Relaxed structures from a DFT study of the reaction O-AlMe(OiPr)* + NH3 → O-AlMe(NH2)* + iPrOH (co-reactant's ligand exchange; following O-H* + AlMe2(OiPr) → O-AlMe(OiPr)* + CH4; the grafted Al is bonded to one O and one OH of the surface) on α-cristobalite SiO2(101) with 4.9 single silanols per nm²

They can include metastable forms, forms that only their symmetry keeps from distorting, and reference structures, such as a clean host or a free molecule. Many lattices were held, and may come from another functional. Learned potentials proposed many of the starting structures, and made any amorphous part.

A slab (1 Al, 1 C, 20 H, 1 N, 64 O and 32 Si atoms), relaxed in r2SCAN+rVV10 with the first 40 atoms held:
119
Lattice="12.8567 0 0 -2.0524 12.6918 0 0 0 27.5" pbc="T T F"
H 7.08 2.814 6
H 3.353 5.987 6
H -0.375 9.16 6
H 8.755 12.333 6
H 1.73 0.184 6.474
H 10.859 3.357 6.474
H 7.132 6.53 6.474
H 3.405 9.703 6.474
O 5.86 1.102 7.332
O 2.133 4.275 7.332
O 11.262 7.448 7.332
O 7.535 10.621 7.332
Si 6.589 2.542 7.355
Si 2.862 5.715 7.355
Si -0.866 8.888 7.355
Si 8.264 12.061 7.355
Si 2.254 0.294 7.843
O 9.266 0.518 7.774
Si 11.383 3.467 7.843
O 5.539 3.691 7.774
Si 7.656 6.64 7.843
O 1.812 6.864 7.774
Si 3.929 9.813 7.843
O 10.942 10.037 7.774
O 0 2.816 7.898
O 9.129 5.989 7.898
O 5.402 9.162 7.898
O 1.675 12.335 7.898
Si 5.232 0.017 8.345
O 2.383 1.84 8.29
Si 1.505 3.19 8.345
O 11.512 5.013 8.29
Si 10.634 6.363 8.345
O 7.785 8.186 8.29
Si 6.907 9.536 8.345
O 4.058 11.358 8.29
O 7.806 2.577 8.414
O 4.078 5.75 8.414
O 0.351 8.923 8.414
O 9.48 12.096 8.414
Si 1.645 8.063 8.846
Si 9.104 1.718 8.857
O 10.408 2.671 8.867
Si 5.377 4.898 8.863
O 6.686 5.843 8.864
O 2.953 9.015 8.869
Si 10.783 11.239 8.853
O -0.775 12.198 8.863
O 5.25 0.656 9.83
O 1.532 3.831 9.824
O 10.634 6.995 9.83
O 6.987 10.16 9.825
O 1.386 7.455 10.318
O 8.904 1.143 10.361
O 5.173 4.399 10.391
O 10.614 10.663 10.351
O 0.038 2.18 11.217
O 5.512 8.45 11.182
Si 6.3 9.859 11.244
O 1.71 11.687 11.215
Si 4.562 0.397 11.264
Si 0.842 3.586 11.256
O 9.22 5.325 11.285
Si 9.983 6.758 11.286
O 5.255 11.077 11.51
O 3.588 1.624 11.637
O -0.166 4.8 11.587
O 8.962 7.961 11.633
Si 1.901 7.67 11.834
Si 9.371 1.336 11.903
Si 5.624 4.601 11.94
Si 11.081 10.891 11.888
O 3.372 7.036 11.998
O 10.851 0.755 12.152
O 7.094 3.977 12.159
O 2.046 9.235 12.183
O -0.314 10.272 12.17
O -1.662 12.465 12.241
O 9.423 2.891 12.319
O 5.745 0.364 12.389
Si 12.402 1.139 12.367
O 1.991 3.586 12.395
Si 8.647 4.307 12.419
O 5.718 6.145 12.42
O 11.16 6.789 12.394
Si 4.868 7.529 12.369
O 7.407 9.899 12.418
Si 1.248 10.634 12.379
Si 5.021 12.189 12.641
Si -0.391 5.91 12.749
O 8.335 0.474 12.831
Si 3.326 2.757 12.769
O 0.886 6.906 12.84
Si 8.775 9.093 12.79
O 10 10.145 12.822
O 4.58 3.768 12.859
O 4.953 8.425 13.711
O -0.219 1.838 13.824
O 1.652 11.255 13.794
O 8.839 4.978 13.887
H 5.027 10.351 13.936
O 4.659 11.268 14.012
H 0.685 1.783 14.167
O 2.961 2.066 14.198
H 9.746 5.088 14.203
O -0.719 5.176 14.164
H -0.419 4.265 14.272
O 8.688 8.437 14.262
H 8.219 7.602 14.356
H 4.164 8.618 14.379
H 3.487 1.321 14.509
Al 2.948 11.104 14.945
H 2.279 8.777 15.27
N 3.144 9.303 15.371
H 5.338 0.82 15.779
C 2.996 12.556 16.236
H 3.497 9.077 16.295
H 4.08 0.022 16.726
H 3.725 12.383 17.036

A slab (1 Al, 1 C, 20 H, 1 N, 64 O and 32 Si atoms), relaxed in r2SCAN+rVV10 with the first 40 atoms held:
119
Lattice="12.8567 0 0 -2.0524 12.6918 0 0 0 27.5" pbc="T T F"
H 7.08 2.814 6
H 3.353 5.987 6
H -0.375 9.16 6
H 8.755 12.333 6
H 1.73 0.184 6.474
H 10.859 3.357 6.474
H 7.132 6.53 6.474
H 3.405 9.703 6.474
O 5.86 1.102 7.332
O 2.133 4.275 7.332
O 11.262 7.448 7.332
O 7.535 10.621 7.332
Si 6.589 2.542 7.355
Si 2.862 5.715 7.355
Si -0.866 8.888 7.355
Si 8.264 12.061 7.355
Si 2.254 0.294 7.843
O 9.266 0.518 7.774
Si 11.383 3.467 7.843
O 5.539 3.691 7.774
Si 7.656 6.64 7.843
O 1.812 6.864 7.774
Si 3.929 9.813 7.843
O 10.942 10.037 7.774
O 0 2.816 7.898
O 9.129 5.989 7.898
O 5.402 9.162 7.898
O 1.675 12.335 7.898
Si 5.232 0.017 8.345
O 2.383 1.84 8.29
Si 1.505 3.19 8.345
O 11.512 5.013 8.29
Si 10.634 6.363 8.345
O 7.785 8.186 8.29
Si 6.907 9.536 8.345
O 4.058 11.358 8.29
O 7.806 2.577 8.414
O 4.078 5.75 8.414
O 0.351 8.923 8.414
O 9.48 12.096 8.414
Si 9.107 1.72 8.852
O 10.408 2.676 8.867
Si 5.378 4.892 8.853
O 6.679 5.849 8.865
Si 1.649 8.064 8.852
O 2.954 9.019 8.866
Si 10.784 11.237 8.858
O -0.776 12.199 8.864
O 5.224 0.678 9.817
O 1.522 3.849 9.814
O 10.653 7.011 9.822
O 6.913 10.178 9.829
O 5.194 4.305 10.348
O 1.443 7.465 10.337
O 8.924 1.147 10.357
O 10.626 10.66 10.361
O 0.064 2.192 11.231
Si 0.837 3.617 11.249
O 9.172 5.376 11.241
Si 4.541 0.447 11.259
Si 9.972 6.786 11.261
O 5.456 8.539 11.273
Si 6.257 9.943 11.28
O 1.733 11.713 11.254
O 3.537 1.659 11.618
O -0.191 4.821 11.568
O 8.966 8.007 11.586
O 5.242 11.161 11.625
Si 9.413 1.385 11.884
Si 5.664 4.533 11.883
Si 1.923 7.694 11.868
Si -1.755 10.885 11.9
O 7.133 3.922 12.15
O 3.392 7.062 12.1
O 10.875 0.772 12.157
O 9.519 2.952 12.245
O 5.788 6.103 12.232
O 2.063 9.259 12.208
O -0.29 10.288 12.194
O -1.66 12.46 12.246
O 5.746 0.508 12.352
Si 12.429 1.147 12.378
O 1.997 3.662 12.374
Si 8.677 4.324 12.378
O 11.127 6.802 12.395
Si 4.927 7.462 12.374
O 7.42 9.983 12.403
Si 1.275 10.661 12.426
Si -0.407 5.931 12.733
Si 8.751 9.12 12.748
Si 5.009 12.346 12.688
O 8.352 0.601 12.84
Si 3.31 2.799 12.754
O 4.607 3.764 12.838
O 0.87 6.92 12.827
O 10.022 10.115 12.835
O -0.183 1.834 13.836
O 8.914 4.995 13.845
O 1.663 11.291 13.832
O 5.097 8.098 13.861
O -0.76 5.191 14.141
H 0.729 1.796 14.165
O 2.904 2.148 14.184
H 9.825 4.96 14.172
H 5.99 8.111 14.229
O 8.406 8.396 14.164
O 4.583 11.677 14.154
H -0.363 4.327 14.305
H 8.798 7.532 14.334
H 5.075 10.946 14.568
H 3.515 1.573 14.663
Al 2.844 11.471 15.097
H 3.435 9.076 15.554
H 5.169 1.316 15.653
N 3.434 10.005 15.954
C 4.745 0.426 16.142
H 3.729 0.672 16.476
H 3.431 9.922 16.96
H 5.335 0.312 17.059

A slab (1 Al, 1 C, 20 H, 1 N, 64 O and 32 Si atoms), relaxed in r2SCAN+rVV10 with the first 40 atoms held:
119
Lattice="12.8567 0 0 -2.0524 12.6918 0 0 0 27.5" pbc="T T F"
H 7.08 2.814 6
H 3.353 5.987 6
H -0.375 9.16 6
H 8.755 12.333 6
H 1.73 0.184 6.474
H 10.859 3.357 6.474
H 7.132 6.53 6.474
H 3.405 9.703 6.474
O 5.86 1.102 7.332
O 2.133 4.275 7.332
O 11.262 7.448 7.332
O 7.535 10.621 7.332
Si 6.589 2.542 7.355
Si 2.862 5.715 7.355
Si -0.866 8.888 7.355
Si 8.264 12.061 7.355
Si 2.254 0.294 7.843
O 9.266 0.518 7.774
Si 11.383 3.467 7.843
O 5.539 3.691 7.774
Si 7.656 6.64 7.843
O 1.812 6.864 7.774
Si 3.929 9.813 7.843
O 10.942 10.037 7.774
O 0 2.816 7.898
O 9.129 5.989 7.898
O 5.402 9.162 7.898
O 1.675 12.335 7.898
Si 5.232 0.017 8.345
O 2.383 1.84 8.29
Si 1.505 3.19 8.345
O 11.512 5.013 8.29
Si 10.634 6.363 8.345
O 7.785 8.186 8.29
Si 6.907 9.536 8.345
O 4.058 11.358 8.29
O 7.806 2.577 8.414
O 4.078 5.75 8.414
O 0.351 8.923 8.414
O 9.48 12.096 8.414
Si 9.107 1.719 8.856
O 10.407 2.676 8.868
Si 5.378 4.894 8.858
O 6.681 5.849 8.865
Si 1.651 8.064 8.851
O 2.954 9.021 8.866
Si 10.783 11.237 8.856
O -0.776 12.198 8.864
O 5.222 0.672 9.822
O 1.509 3.846 9.815
O 10.641 7.003 9.826
O 6.941 10.191 9.817
O 1.454 7.466 10.337
O 8.929 1.141 10.362
O 5.192 4.348 10.369
O 10.61 10.647 10.351
O 5.441 8.533 11.2
Si 6.246 9.936 11.239
Si 4.507 0.479 11.256
O 0.017 2.226 11.251
Si 0.818 3.637 11.252
O 9.152 5.375 11.258
Si 9.953 6.787 11.264
O 1.664 11.764 11.254
O 5.213 11.149 11.547
O 3.549 1.723 11.599
O -0.194 4.863 11.554
O 8.944 8.01 11.579
Si 9.385 1.376 11.903
Si 5.625 4.575 11.917
Si 1.904 7.737 11.87
Si 11.066 10.894 11.891
O 10.85 0.794 12.218
O 7.093 3.967 12.202
O 3.375 7.13 12.153
O 2.036 9.31 12.169
O -0.332 10.292 12.205
O -1.692 12.472 12.206
O 9.45 2.942 12.268
O 5.752 6.146 12.292
O 5.717 0.482 12.36
Si 12.415 1.164 12.398
O 1.969 3.685 12.379
Si 8.646 4.336 12.404
O 11.101 6.814 12.404
Si 4.916 7.523 12.366
O 7.378 9.977 12.393
Si 1.227 10.695 12.418
Si 4.978 12.301 12.638
Si -0.417 5.96 12.728
Si 8.719 9.126 12.736
O 8.312 0.56 12.831
Si 3.277 2.814 12.789
O 0.842 6.972 12.825
O 9.977 10.133 12.826
O 4.564 3.809 12.861
O 5.154 8.29 13.797
O 1.616 11.301 13.831
O -0.14 1.81 13.859
O 8.914 5.003 13.867
H 0.792 1.796 14.141
O -0.759 5.217 14.138
H 4.893 10.583 14.146
O 4.557 11.496 14.063
O 2.906 2.119 14.183
H 9.834 4.977 14.17
H 6.05 8.206 14.157
O 8.359 8.404 14.152
H -0.302 4.392 14.337
H 8.778 7.558 14.346
H 3.633 1.57 14.685
H 5.617 1.374 14.993
Al 2.83 11.692 15.006
N 4.862 0.811 15.375
H 3.206 9.402 16.071
H 4.833 1.04 16.364
C 3.03 10.415 16.453
H 2.122 10.355 17.064
H 3.855 10.653 17.132

A slab (1 Al, 1 C, 20 H, 1 N, 64 O and 32 Si atoms), relaxed in r2SCAN+rVV10 with the first 40 atoms held:
119
Lattice="12.8567 0 0 -2.0524 12.6918 0 0 0 27.5" pbc="T T F"
H 7.08 2.814 6
H 3.353 5.987 6
H -0.375 9.16 6
H 8.755 12.333 6
H 1.73 0.184 6.474
H 10.859 3.357 6.474
H 7.132 6.53 6.474
H 3.405 9.703 6.474
O 5.86 1.102 7.332
O 2.133 4.275 7.332
O 11.262 7.448 7.332
O 7.535 10.621 7.332
Si 6.589 2.542 7.355
Si 2.862 5.715 7.355
Si -0.866 8.888 7.355
Si 8.264 12.061 7.355
Si 2.254 0.294 7.843
O 9.266 0.518 7.774
Si 11.383 3.467 7.843
O 5.539 3.691 7.774
Si 7.656 6.64 7.843
O 1.812 6.864 7.774
Si 3.929 9.813 7.843
O 10.942 10.037 7.774
O 0 2.816 7.898
O 9.129 5.989 7.898
O 5.402 9.162 7.898
O 1.675 12.335 7.898
Si 5.232 0.017 8.345
O 2.383 1.84 8.29
Si 1.505 3.19 8.345
O 11.512 5.013 8.29
Si 10.634 6.363 8.345
O 7.785 8.186 8.29
Si 6.907 9.536 8.345
O 4.058 11.358 8.29
O 7.806 2.577 8.414
O 4.078 5.75 8.414
O 0.351 8.923 8.414
O 9.48 12.096 8.414
Si 10.775 11.238 8.845
Si 9.107 1.72 8.851
O 10.409 2.677 8.865
Si 5.376 4.89 8.861
O 6.681 5.845 8.866
Si 1.651 8.069 8.859
O 2.959 9.015 8.865
O -0.776 12.19 8.87
O 5.307 0.642 9.825
O 1.532 3.816 9.837
O 10.657 7.003 9.823
O 6.915 10.164 9.832
O 10.513 10.657 10.33
O 8.94 1.147 10.352
O 5.17 4.32 10.361
O 1.439 7.548 10.376
Si 4.594 0.363 11.241
O 0.036 2.154 11.219
O 9.16 5.34 11.209
O 1.75 11.643 11.16
Si 0.865 3.554 11.275
Si 9.965 6.746 11.251
O 5.502 8.482 11.279
Si 6.259 9.917 11.284
O 3.576 1.587 11.513
O -0.127 4.774 11.642
O 8.957 7.959 11.59
O 5.236 11.119 11.623
Si 11.037 10.835 11.845
Si 9.37 1.376 11.896
Si 5.609 4.493 11.914
Si 1.901 7.761 11.918
O -0.347 10.217 11.997
O 7.102 3.917 12.148
O 3.368 7.131 12.138
O 10.835 0.756 12.201
Si 12.393 1.105 12.349
O 9.496 2.945 12.262
O 5.698 6.054 12.326
O -1.708 12.402 12.254
O 5.707 0.351 12.419
O 1.987 3.47 12.439
Si 8.645 4.314 12.364
O 11.12 6.744 12.383
Si 4.917 7.466 12.409
O 2.005 9.308 12.369
O 7.437 9.952 12.395
Si 1.164 10.698 12.356
O 8.294 0.617 12.82
Si 3.34 2.603 12.76
O 4.576 3.657 12.841
Si -0.395 5.924 12.754
O 0.852 6.941 12.847
Si 8.74 9.069 12.752
O 10.023 10.06 12.845
Si 5.024 12.245 12.779
O 1.248 11.499 13.728
O -0.13 1.758 13.827
O 8.881 5.031 13.814
H 0.781 2.097 13.872
O 5.091 8.155 13.874
O 3.049 1.752 14.083
H 9.789 4.988 14.15
O -0.761 5.242 14.192
H 8.672 7.404 14.247
H 5.994 8.255 14.203
O 8.432 8.337 14.172
O 4.948 11.575 14.248
H 4.519 10.717 14.326
H -0.285 4.446 14.446
Al 3.229 0.163 14.817
H 0.642 0.349 14.999
H -0.901 11.519 15.338
N -0.688 12.503 15.49
H 5.425 0.263 16.106
C 4.377 0.102 16.379
H -0.797 12.682 16.484
H 2.286 11.827 16.896
H 4.121 0.874 17.114
